{"compound": "ordered Ge0.9375Si0.0625", "space_group": "P3m1, no. 156", "system": "V(Ge)^× center (site 2 of 15), 48-atom simulation cell", "method": "HSE06", "remark": "doubtful: the moment doesn't fit the electron count, so bands are partly filled on this k-mesh", "net spin magnetic moment per cell [μB]": 1, "maximum local spin moment [μB]": 0.145}